Simulation summary

RuAl (ruthenium aluminide) in Pm-3m, [001] step on the (110) surface, single-height step on vicinal (430) with 14.7 Å wide terraces, no reconstruction, PBEsol lowest-energy edge at midpoint chemical potentials, minimum coordination number 8 at Al, 0.5 extra Al atoms per repeat unit with respect to the bulk and terraces by LDA on rescaled PBEsol geometries (remark: the same calculation in r2SCAN+rVV10 missed its lab check; the unreconstructed terrace may be unstable against steps) => step formation energy per period at chemical potentials midway between the elemental limits -361 meV, ledge energy per unit length at the centre of the chemical potential window set by the pure elements -121.9 meV/Å, step formation energy per period in the Ru-rich limit (μ_Ru of pure Ru) -47 meV, step formation energy per period in the Al-rich limit (μ_Al of pure Al) -675 meV
gaseous FeCl(CO)3⁺, quintet, cation of: tricarbonylchloroiron by B2GP-PLYP-D3(BJ)//ωB97X-D3(BJ) => ΔE(quintet → triplet) excluding zero-point energy 0.54 eV
the reaction CH3C(O)CHCHCHC* + O* → CH3C(O)CHCCHC* + OH* on Ru(0001) by rev-vdW-DF2 => breaking C-H bond distance at the TS 1.47 Å, TS H···O distance (bond formation) 1.24 Å, absolute value of the transition-state imaginary frequency, frozen slab 1464 cm^-1, Bader charge on the adsorbate in the transition state (net) -1.74 e, ZPE(TS) − ZPE(reactant state) -0.18 eV
aqueous cleavage of the Si-Si bond of SiH(OH)-SiH2 in the ring SiH(OH)(SiH2)3 (a cluster model of amorphous silicon) by OH⁻, extra explicit waters: 3, etchant: 1 M, mechanism: associative by r2SCAN-D4/SMD//B3LYP-D4 (remark: this method missed its lab check; the change with temperature is unreliable) => log₁₀(k_TST/s⁻¹) per bond (80 °C, [etchant] = 1 M) 4.8
decomposition of surface-bound SiCl3 to surface-bound SiCl2 and chlorine adatom on Mo(111) by RPBE//rev-vdW-DF2 (remark: not checked against measurements) => reaction energy for separately adsorbed reactants and products -0.62 eV
an O vacancy in amorphous In-Ga-Zn oxide (In:Ga:Zn = 1:2:1), mean over O sites bonded to 1 In + 2 Ga + 1 Zn by DFT (r2SCAN) (remark: a learned potential made the glass; not checked against measurements) => ΔE relative to the O-site average, q = +2 -0.31 eV
amorphous SiO2 with 4.1×10¹⁴ OH/cm², reaction O-H* + RuCp2 → O-Ru(C5H5)* + CpH (RuCp2 = bis(cyclopentadienyl)ruthenium) at a full inhibitor layer of acetic acid (bound by AcOH + OH* → C2H3O2* + H2O; 3.4 per nm²), less one molecule per cell,, 1.45 nm² slab cell, gas phase at 10 Pa by transition-state theory on optB88-vdW//r2SCAN+rVV10 (remark: not checked against measurements; one patch of a glass that a learned potential made; the slab has a lower form; with estimated vibrations) => Arrhenius Ea of the reaction from the adsorbed state at 250 °C 2.06 eV, log10(k/s⁻¹) from the adsorbed state at 250 °C -8.3, log10 of the backward rate constant (s⁻¹) at 250 °C 3.4, Arrhenius activation energy for desorption of the gaseous product at 250 °C 1.17 eV, log10 k in s⁻¹ for the product desorption step at 250 °C 6.7, log10 γ (γ = reaction probability per collision) at 250 °C -17.7
gas-phase dissociative ionization e⁻ + TiMeF3 → TiMeF2 + F⁺ + 2 e⁻ by ωB97M-V//ωB97X-D3(BJ) (remark: not checked against measurements) => thermochemical onset at 0 K 23.33 eV
OH/NiAl(110), Al/Ni-terminated surface, simulation cell of 0.94 nm² in the surface plane by r2SCAN+rVV10//rev-vdW-DF2 (remark: not checked against measurements; lies above a mixture of thinner and denser layers in rev-vdW-DF2) => ΔEf per adsorbate at 4.3 nm^-2 vs. H2O(g) and H2(g), mean -0.92 eV, ΔEf per adsorbate at 6.4 nm^-2 vs. H2O(g) and H2(g), mean -0.93 eV, ΔEf per adsorbate at 8.5 nm^-2 vs. H2O(g) and H2(g), mean -0.94 eV
single O atom inserted into amorphous Ti35Si22N43, in one cell, at the highest saddle of the easiest endless path, with nearby atoms Si 1.83, Ti 1.94, Ti 2.04, Ti 2.13 Å away, without zero-point energy by RPBE on rescaled r2SCAN geometries (remark: not checked against measurements; for H in metallic glasses such barriers are mostly above the measured ones; a learned potential made the glass) => permeation activation energy EP per atom relative to O2 gas in its triplet state -1.40 eV, activation energy of the diffusion coefficient 1.84 eV
Ga-Zn-O in the amorphous phase (Ga:Zn at. ratio 1:1), O atom (bonded to 1 Ga and 3 Zn; 2.74 Å from the defect) at an O vacancy (charge +2; the missing O was bonded to 2 Ga and 2 Zn; nearest metals Ga at 1.8 Å, Ga at 2.4 Å, Zn at 2.5 Å, Zn at 2.8 Å and Zn at 2.8 Å) by DFT (r2SCAN) (remark: not checked against measurements; a learned potential made the glass; includes a lasting rearrangement of the glass; without the cell's charged background, about 0.2 eV higher per unit of positive charge; with the core hole its sign may differ) => initial-state chemical shift of the O 1s binding energy from its mean in the defect-free film 1.20 eV, initial-state oxygen 1s core-electron binding energy minus that of the same atom without the defect 0.40 eV
ligand exchange in water ([Co(H2PO4)(H2O)5]⁺ + H2PO4⁻ ⇄ [Co(H2PO4)2(H2O)4] + H2O), ligand, in any protonation state: phosphate by PBE0-D3(BJ)/SMD//B3LYP-D4 with no outer waters (remark: the same calculation in ωB97M-V/SMD missed its lab check; the method's mean absolute error on like measurements is 8.8 log units) => common logarithm of the equilibrium binding constant at 25 °C 7.7
fluorinated wurtzite ZnO(10-10) with 11.9 F/nm², top Zn atom (originally bonded to 4 F and 1 O) carrying 1 acnac (the surface has 1 F fewer; acnac = 4-iminopent-2-en-2-olate), lateral cell area of 1.34 nm² by r2SCAN+rVV10 (remark: the surface is metastable, as it has a lower form) => Bader charge of the Zn atom 1.35 e, total ligand charge from Bader analysis -0.39 e, outward displacement of the Zn atom 0.39 Å, d_min(Zn–surface) 1.97 Å, residual coordination number of the Zn atom to the surface 2
tmm adsorbed on Cu(111), tmm: trimethylenemethane by RPBE//rev-vdW-DF2 (remark: the same calculation in rev-vdW-DF2 missed its lab check) => formation energy referenced to gas-phase CH4 and H2 5.54 eV
Cr–Pd pair (neutral atoms, isolated), lowest-energy electronic state found by scalar-relativistic r2SCAN => highest occupied molecular orbital energy at a separation of 2 Å -4.53 eV, highest occupied molecular orbital energy at a separation of 2.2 Å -4.75 eV
gas-phase dissociative ionization e⁻ + SiCl(OMe)2 → SiCl(OMe)⁺ + OCH3 + 2 e⁻ by B2GP-PLYP-D3(BJ)//ωB97X-D3(BJ) (remark: not checked against measurements) => thermochemical onset at 0 K 11.92 eV